Calculated properties

Within rev-vdW-DF2, HfZrTiVS8 (space group P2/m, no. 10) (on the lattice of HfZrTiSnS8) is found to have a net magnetic moment μ of 0.1 μ_B/atom. HfTa2VO8 (space group C222, no. 21) was studied in r2SCAN meta-GGA, where its net magnetic moment μ equals 0.2 μ_B/atom. Within WC, FeCo2Pd (space group P4/mmm, no. 123) is found to have a net magnetic moment μ of 1.6 μ_B/atom. FePdSe4 (space group C2/m, no. 12) (spins 120° spiral) was studied in HSE06 hybrid DFT, where its net magnetic moment μ equals 0.0 μ_B/atom. Within HISS, CsMnBr3 (space group P63/mmc) (-1% biaxial strain in the (0001) plane) (remark: not the ground state) is found to have a net magnetic moment μ of 1.0 μ_B/atom. Within DFT (PBEsol), Fe4Pt3Ni (space group Pmmm, no. 47) (on the lattice of Fe4Co3Ni) is found to have a net magnetic moment μ of 1.5 μ_B/atom. MnFeHfGe2 (space group I-4m2, no. 119) was studied in DFT-LDA, where its net magnetic moment μ equals 0.6 μ_B/atom. CrAsSe4 (space group C2/m, no. 12) (spins up-up-down) was studied in HSEsol, where its net magnetic moment μ equals 0.1 μ_B/atom. Within DFT (PBEsol), Fe3B2 (space group P4/mbm, no. 127) is found to have a net magnetic moment μ of 1.0 μ_B/atom. Within DFT-LDA, MnCo (space group Pm-3m) is found to have a net magnetic moment μ of 1.9 μ_B/atom. Within r²SCAN+SOC, Cr2Se2ClI (space group Pmm2, no. 25) is found to have a net magnetic moment μ of 1.0 μ_B/atom. RhCo3Ni2Ga6 (space group I4/mmm, no. 139) (-1.5% biaxial strain in the (110) plane) was studied in r2SCAN meta-GGA, where its net magnetic moment μ equals 0.3 μ_B/atom. KCdCrBr6 (space group P312, no. 149) (-0.5% biaxial strain in the (0001) plane) was studied in HSE06 hybrid DFT, where its net magnetic moment μ equals 0.3 μ_B/atom. Within PBEsol+SOC, Fe5Pt4 (space group I4/mmm, no. 139) (spins ferromagnetic) is found to have a net magnetic moment μ of 1.6 μ_B/atom. RhCo3 (space group Imm2, no. 44) was studied in DFT (PBEsol), where its net magnetic moment μ equals 1.4 μ_B/atom. Ca2Co2Cu (space group Immm, no. 71) was studied in r2SCAN meta-GGA (remark: doubtful: the cell isn't fully relaxed), where its net magnetic moment μ equals 0.6 μ_B/atom. Measurements on Mn3Ga (cubic D0_3, Fm-3m) find a saturation moment per atom of 0.133 μB (film, 300 K, on V-buffered MgO, possible atomic disorder). cubic Mn3Ga (space group Fm-3m, no. 225) was studied in DFT (PBEsol), where its net magnetic moment μ equals 0.0 μ_B/atom. Within r2SCAN meta-GGA, MnNiTe (space group R3m) is found to have a net magnetic moment μ of 0.0 μ_B/atom. Within r2SCAN meta-GGA, Ta2Cr2AlC3 (space group P6_3/mmc, no. 194) (+1% biaxial strain in the (0001) plane) is found to have a net magnetic moment μ of 0.4 μ_B/atom. Within DFT-LDA, Nb2Mn4GeSi (space group P4/mmm, no. 123) is found to have a net magnetic moment μ of 0.0 μ_B/atom. Within r2SCAN meta-GGA, MnPt7 (space group I4/mmm, no. 139) is found to have a net magnetic moment μ of 0.7 μ_B/atom. Within vdW-DF2, KCoAu3C6N6 (space group P312, no. 149) (remark: doubtful: the run may have ended in a false, metastable or unconverged electronic or spin state) is found to have a net magnetic moment μ of 0.1 μ_B/atom. VPbO2 (space group R-3m, no. 166) was studied in r²SCAN+SOC, where its net magnetic moment μ equals 0.5 μ_B/atom. Co4IrAl5 (space group P4/mmm, no. 123) was studied in DFT-LDA (remark: doubtful), where its net magnetic moment μ equals 0.0 μ_B/atom. Within r2SCAN meta-GGA, CsTmS2 (space group R-3m) (+1% biaxial strain in the (0001) plane) is found to have a net magnetic moment μ of 0.5 μ_B/atom. rock-salt CoO (space group Fm-3m, no. 225) (-1.6% biaxial strain in the (110) plane) was studied in LAK (remark: not the ground state), where its net magnetic moment μ equals 1.5 μ_B/atom. NbCoSe2 (space group P-4m2, no. 115) (+2.4% biaxial strain in the (001) plane) was studied in DFT-LDA, where its net magnetic moment μ equals 0.1 μ_B/atom. NiRuF6 (space group P312, no. 149) was studied in TPSS, where its net magnetic moment μ equals 0.5 μ_B/atom. HfMnIr2 (space group Fm-3m) was studied in HSE03, where its net magnetic moment μ equals 1.3 μ_B/atom. Within r2SCAN meta-GGA, BaMn2Ge2 (space group I4/mmm, no. 139) is found to have a net magnetic moment μ of 1.2 μ_B/atom. Within rev-vdW-DF2+SOC, Mn6CAs2 (space group P-31m, no. 162) (at 10 GPa) (remark: doubtful) is found to have a net magnetic moment μ of 0.1 μ_B/atom. Within DFT (PBEsol), MnB4 (space group Immm, no. 71) (spins 120° spiral) is found to have a net magnetic moment μ of 0.0 μ_B/atom.